Simulation summary

According to transition-state theory on r²SCAN+rVV10, the reaction [C2H3O2]* + MoO2Cl2 → Cl* + [C2H3O2]MoO2Cl at a full inhibitor layer of acetic acid (bound by AcOH + OH* → C2H3O2* + H2O; 3.4 per nm²) on amorphous SiO2 with 4.1 OH per nm² (1.45 nm² cell, gas at 10 Pa) (remark: not checked against measurements; a higher saddle may lie on the way; an unconfirmed saddle; one patch of a glass that a learned potential made; the by-product is still bonded; the slab has a lower form; with estimated vibrations) has a common logarithm of the net per-site reaction rate in s⁻¹ at 250 °C, competition from other reactions ignored of -7.9, a common logarithm of the net per-site reaction rate in s⁻¹ at 400 °C, competition from other reactions ignored of -6.4 and a common logarithm of the net per-site reaction rate in s⁻¹ at 550 °C, competition from other reactions ignored of -5.3.
At the transition-state theory on optB88-vdW//r²SCAN+rVV10 level, the reaction SiMe2(C2H4CF3)(NMe2) → C7H15F3NSi* + H* (by C-H scission; SiMe2(C2H4CF3)(NMe2) = (dimethylamino)dimethyl(3,3,3-trifluoropropyl)silane) on bare Ru(0001) (1.01 nm² cell, gas at 10 Pa) (remark: r2SCAN+rVV10 missed its lab check on sticking probabilities; assumes that the H is carried off; crowded by its periodic images) shows a common logarithm of the net per-site reaction rate in s⁻¹ at 150 °C, competition from other reactions ignored of 4.3, a common logarithm of the net per-site reaction rate in s⁻¹ at 250 °C, competition from other reactions ignored of 4.2, a common logarithm of the net per-site reaction rate in s⁻¹ at 350 °C, competition from other reactions ignored of 4.0 and a common logarithm of the net per-site reaction rate in s⁻¹ at 450 °C, competition from other reactions ignored of 3.4.
According to transition-state theory on r²SCAN+rVV10, the reaction [C2H3O2]* + Mo(C6H6)2 → [C2H3O2]Mo(C6H6)* + C6H6 at a full inhibitor layer of acetic acid (bound by AcOH + OH* → C2H3O2* + H2O; 5.4 per nm²), less one molecule per cell, on amorphous Al2O3 with 7.2 OH per nm² (1.11 nm² cell, gas at 10 Pa) (remark: not checked against measurements; a lower path may exist; a structure isn't fully relaxed; from a constrained structure, not a true saddle; one patch of a glass that a learned potential made; the constraint may raise the top; the reference layer relaxed to a lower form; the slab has a lower form; the true top may be higher; with estimated vibrations) has a common logarithm of the net per-site reaction rate in s⁻¹ at 150 °C, competition from other reactions ignored of -22.2, a common logarithm of the net per-site reaction rate in s⁻¹ at 250 °C, competition from other reactions ignored of -18.1 and a common logarithm of the net per-site reaction rate in s⁻¹ at 350 °C, competition from other reactions ignored of -15.3.
According to transition-state theory on optB88-vdW//r²SCAN+rVV10, the reaction [C6H6N]* + Zr(NMe2)4 → NMe2* + [C6H6N]Zr(NMe2)3* (Zr(NMe2)4 = tetrakis(dimethylamido)zirconium) at a full inhibitor layer of aniline (bound by aniline → C6H6N* + ½ H2; 4.5 per nm²), less one molecule per cell, on bare TiN(100) (1.78 nm² cell, gas at 10 Pa) (remark: not checked against measurements; a product has no bond to the surface, and might desorb; an unconfirmed saddle; other bonds change too; the product can fall back, so it assumes a further step that takes 1 s; with estimated vibrations) has a common logarithm of the net per-site reaction rate in s⁻¹ at 150 °C, competition from other reactions ignored of -17.4, a common logarithm of the net per-site reaction rate in s⁻¹ at 250 °C, competition from other reactions ignored of -18.0 and a common logarithm of the net per-site reaction rate in s⁻¹ at 350 °C, competition from other reactions ignored of -18.4.
At the transition-state theory on r²SCAN+rVV10 level, the reaction [C2H5O]* + Ru(EtCp)2 → EtCp* + [C2H5O]Ru(EtCp) (Ru(EtCp)2 = bis(ethylcyclopentadienyl)ruthenium) at a full inhibitor layer of ethanol (bound by EtOH + OH* → C2H5O* + H2O; 5.9 per nm²) on amorphous HfO2 surface with an OH density of 6.7 nm⁻² (surface cell area 1.19 nm², p = 10 Pa) (remark: not checked against measurements; an inhibitor lifts off the surface, over an unknown barrier; from a constrained structure, not a true saddle; one patch of a glass that a learned potential made; the final products' energy is unknown; with estimated vibrations) shows a common logarithm of the net per-site reaction rate in s⁻¹ at 150 °C, competition from other reactions ignored of -50.9, a common logarithm of the net per-site reaction rate in s⁻¹ at 250 °C, competition from other reactions ignored of -41.6 and a common logarithm of the net per-site reaction rate in s⁻¹ at 350 °C, competition from other reactions ignored of -35.2.
At the transition-state theory on HSE06-D3(BJ)//r²SCAN+rVV10 level, the reaction Ru(tmm)(CO)3 → Ru(tmm)(CO)2* + CO (Ru(tmm)(CO)3 = tricarbonyl(trimethylenemethane)ruthenium) at a full inhibitor layer of acetic acid (bound by AcOH + NH2* → C2H3O2* + NH3; 4.3 per nm²), less one molecule per cell, on amorphous Si3N4 with 4.3 NH2 and 4.3 NH per 100 Å² of surface (surface cell area 1.16 nm², p = 10 Pa) (remark: not checked against measurements; its edge-sharing tetrahedra may be unusually reactive; one patch of a glass that a learned potential made; the slab has a lower form; with estimated vibrations) shows a common logarithm of the net per-site reaction rate in s⁻¹ at 150 °C, competition from other reactions ignored of -14.3, a common logarithm of the net per-site reaction rate in s⁻¹ at 250 °C, competition from other reactions ignored of -11.6 and a common logarithm of the net per-site reaction rate in s⁻¹ at 350 °C, competition from other reactions ignored of -9.8.
At the transition-state theory on r²SCAN+rVV10 level, the reaction Hf(NMe2)4 → C8H23HfN4* + H* (by C-H scission; Hf(NMe2)4 = tetrakis(dimethylamido)hafnium) at a full inhibitor layer of (dimethylamino)trimethylsilane (bound by SiMe3(NMe2) → SiC5H14N* + ½ H2; 2.0 per nm²), less one molecule per cell, on bare Mo(110) (1.54 nm² cell, gas at 10 Pa) (remark: not checked against measurements; assumes that the H is carried off; with estimated vibrations) shows a common logarithm of the net per-site reaction rate in s⁻¹ at 150 °C, competition from other reactions ignored of 4.1, a common logarithm of the net per-site reaction rate in s⁻¹ at 250 °C, competition from other reactions ignored of 4.1 and a common logarithm of the net per-site reaction rate in s⁻¹ at 350 °C, competition from other reactions ignored of 4.0.
According to transition-state theory on HSE06-D3(BJ)//r²SCAN+rVV10, the reaction Mo(NMe2)4 → Mo(NMe2)3* + NMe2* (with one of the surface's OH2 pulled off it and onto the Mo in the product's settled form; Mo(NMe2)4 = tetrakis(dimethylamido)molybdenum) on amorphous Ta2O5 surface with an OH density of 4.7 nm⁻² (surface cell area 1.27 nm², p = 10 Pa) (remark: r2SCAN+rVV10 missed its lab check on sticking probabilities; an upper limit; crowded by its periodic images; from a constrained structure, not a true saddle; one patch of a glass that a learned potential made; the product can fall back, so it assumes a further step that takes 1 s; the slab has a lower form; with estimated vibrations) has a common logarithm of the net per-site reaction rate in s⁻¹ at 150 °C, competition from other reactions ignored of 2.2, a common logarithm of the net per-site reaction rate in s⁻¹ at 250 °C, competition from other reactions ignored of -1.1, a common logarithm of the net per-site reaction rate in s⁻¹ at 350 °C, competition from other reactions ignored of -3.3 and a common logarithm of the net per-site reaction rate in s⁻¹ at 450 °C, competition from other reactions ignored of -4.9.
According to transition-state theory on r²SCAN+rVV10, the reaction Hf(OtBu)4 → Hf(OtBu)3* + OtBu* (Hf(OtBu)4 = tetrakis(tert-butoxo)hafnium) at a full inhibitor layer of pyridine (bound by pyridine → C5H4N* + ½ H2; 4.7 per nm²) on bare Cu(111) slab (surface cell area 1.48 nm², p = 10 Pa) (remark: not checked against measurements; a surface atom is drawn up, over an unknown barrier; from a constrained structure, not a true saddle; the final products' energy is unknown; with estimated vibrations) has a common logarithm of the net per-site reaction rate in s⁻¹ at 150 °C, competition from other reactions ignored of -46.0, a common logarithm of the net per-site reaction rate in s⁻¹ at 250 °C, competition from other reactions ignored of -38.1 and a common logarithm of the net per-site reaction rate in s⁻¹ at 350 °C, competition from other reactions ignored of -32.7.
At the transition-state theory on optB88-vdW//r²SCAN+rVV10 level, the reaction Hf(NO3)4 → HfN3O10* + O* + NO* (in which further bonds part too) on bare W(110) (1.13 nm² cell, gas at 10 Pa) (remark: r2SCAN+rVV10 missed its lab check on sticking probabilities; a lower, reacted state exists; an upper limit; no saddle was found; other bonds change too) shows a common logarithm of the net per-site reaction rate in s⁻¹ at 150 °C, competition from other reactions ignored of 4.1, a common logarithm of the net per-site reaction rate in s⁻¹ at 250 °C, competition from other reactions ignored of 4.0, a common logarithm of the net per-site reaction rate in s⁻¹ at 350 °C, competition from other reactions ignored of 4.0 and a common logarithm of the net per-site reaction rate in s⁻¹ at 450 °C, competition from other reactions ignored of 4.0.